Computed values

## CH₂CH* → C₂H₂* + H* step on a η2-CuAl(001) slab with Al/Cu termination, Miller indices referred to axes b < c < a
rev-vdW-DF2 results
remark: not checked against measurements
reaction energy (each species adsorbed separately): 0.24 eV

## elementary step CH₃CH(CH₃)NH* → CH₃CH(CH₃)N* + H* at the Co/Si-terminated (110) surface of CoSi₂
RPBE//rev-vdW-DF2 results
remark: not checked against measurements
reaction energy (each species adsorbed separately): 0.15 eV

## CH₂CH(CH₂)O* → CH₂CHCH₂* + O* on Pt(111)
rev-vdW-DF2 results
remark: not checked against measurements
reaction energy (each species adsorbed separately): -0.29 eV

## the reaction HI* → H* + I* on Ru(0001) precovered with 0.6 cymene per nm², 1.59 nm² cell, cymene: p-cymene
rev-vdW-DF2 results
remark: not checked against measurements; an adsorbed state may be short-lived
reaction energy (each species adsorbed separately): -2.19 eV

## forward reaction hfac* + O* → CF₃C(O)CC(CF₃)O* + OH* on the (100) surface of Rh, hfac: hexafluoroacetylacetonate
optB88-vdW//rev-vdW-DF2 results
remark: not checked against measurements
reaction energy (each species adsorbed separately): -0.24 eV

## reaction Hf(MeCp)2* + H* → Hf(MeCp)* + MeCpH* on Hf/N-terminated HfN(100), MeCpH: 1-methylcyclopentadiene
r2SCAN+rVV10//rev-vdW-DF2 results
remark: this method puts whole depositions too far uphill
reaction energy (each species adsorbed separately): 0.77 eV

## the reaction dmap* → CH3CHCH2N(CH3)CH3* + O* on Al/Cu-terminated θ-CuAl2(101), dmap: 1-dimethylamino-2-propoxide
rev-vdW-DF2 results
remark: not checked against measurements
reaction energy (each species adsorbed separately): -0.69 eV

## amorphous SrTiO₃ network, reaction Ti-O + HF → Ti-F + H-O of one molecule with one Ti-O bond, avg. over 3 typical bond sites
r2SCAN on r2SCAN+rVV10 geometries results
remark: the same calculation in r2SCAN+rVV10 missed its lab check on reaction energies; a learned potential made the glass; the search is unsure in glasses with a metal; many such bonds gave no path; at some sites the attacked bond doesn't fully break
reaction energy (from the free gas and the empty glass, negative if favourable): -0.89 eV

## CH₂CHCHCH* → CH₂CHCCH* + H* on Ir(100)
rev-vdW-DF2 results
remark: not checked against measurements
reaction energy (each species adsorbed separately): -0.34 eV

## B- and P-doped silica glass with B:P:Si = 3:2:14 (simulated as Si₂₈B₆P₄O₇₅), reaction P-O + H2S → P-SH + H-O of one molecule with one P-O bond, for one 1.58 Å P–O bond chosen for a low-energy transition state, attacked P bonded to 4 O, leaving O bonded to 1 P and 1 Si with a bond angle of 131°
r2SCAN on r2SCAN+rVV10 geometries results
remark: the same calculation in r2SCAN+rVV10 missed its lab check on reaction energies; the glass is a bond-switching model
reaction energy (from the free gas and the empty glass, negative if favourable): 0.33 eV

## reaction Hf(N(CH3)2)4* → Hf(N(CH3)2)3* + N(CH3)2* on Si-terminated HfSi(210) (axes b < c < a)
r2SCAN+rVV10//rev-vdW-DF2 results
remark: this method puts whole depositions too far uphill
reaction energy (each species adsorbed separately): -0.40 eV

## hydroxylated m-HfO₂(1̄11) (2.3 terminal OH nm⁻², 2.3 bridging OH nm⁻²), reaction O-H* + ZrBr4 → O-ZrBr3* + HBr (first ligand exchange), periodic cell with a 1.31 nm² cross section
RPBE//r2SCAN+rVV10 results
remark: not checked against measurements
reaction energy (from the separated reactants to the separated products, at the best site found): -0.11 eV

## hydrogen-free a-SiOC containing 9 at.% carbon (Si₄₂C₁₀O₆₄ cell), reaction Si-C + HBr → Si-Br + H-C of one molecule with one Si-C bond, Si–C site (1.97 Å, chosen for a low product energy): attacked Si bonded to 3 O, 1 C, leaving C to 4 Si, angles 100°, 110°, 111° relative to the bond
r2SCAN on r2SCAN+rVV10 geometries results
remark: the same calculation in r2SCAN+rVV10 missed its lab check on reaction energies; the glass is a bond-switching model
reaction energy (from the free gas and the empty glass, negative if favourable): -2.11 eV

## α-cristobalite SiO₂(101) with a single-silanol density of 4.9 nm⁻², reaction Mg-O-H* + SiH3(NiPr2) → Mg-O-SiH3* + HNiPr2 (next cycle's ligand exchange; following O-H* + MgCp2 → O-Mg(C5H5)* + CpH and then O-Mg(C5H5)* + H2O → O-Mg(OH)* + CpH; the grafted Mg is bonded to two O and one OH of the surface), periodic cell with a 1.63 nm² cross section
r2SCAN+rVV10 results
remark: not checked against measurements; the reference surface relaxed to a lower form; the starting fragment isn't quite the equation's; the surface rearranged as it relaxed
reaction energy (from the separated reactants to the separated products): -0.62 eV

## RuAl(110) bearing 1.0 Cl per nm² on the terrace, etch step *Ru + *Cl → RuCl(g) (the Ru is an adatom, and takes Cl from the terrace), lateral cell area of 1.00 nm²
RPBE//r2SCAN+rVV10 results
remark: not checked against measurements; its electronic state is in doubt; r2SCAN+rVV10's magnetism here may be an artefact; the open-shell product is less sure
reaction energy (to the separated products): 4.12 eV
desorption energy of the gaseous product: 4.65 eV

## hydrogenated amorphous SiCN with 21 atomic percent hydrogen (simulated as Si₄₆N₃₂C₂₆H₂₈), reaction Si-H + HBr → Si-Br + H2 of one molecule with one Si-H bond, lowest value found among bonds of this type
PBE0-D3(BJ) on r2SCAN+rVV10 geometries results
remark: the same calculation in r2SCAN+rVV10 missed its lab check on reaction energies; the glass is a bond-switching model; this glass's gap and easiest reactions may be those of defects
reaction energy (from the free gas and the empty glass, with the by-product removed to the gas, negative if favourable): -1.25 eV